Computed values

crystal & space group & system & method & remark & energy of substitution [eV] \\
\hline
SSe3Sn2 & P2/m & P_{S} defect, substituted fraction x = 1/4 & PBE+D3(BJ) & doubtful & 1.88 \\